First-principles data

Crystal	Space group	Theory	Hole mass (in the ab plane) [m_e]	Hole mass (along c) [m_e]
FeIn₂Te₄	I4̄2m, tetragonal	r2SCAN+rVV10	2.3	6.4